PET-MAD-S 1.6 (machine-learned potential) run on Ba2 F3 Hf2 P3 in P-6m2 (remark: without LO-TO splitting) finished: highest Γ-point phonon frequency = 364 cm-1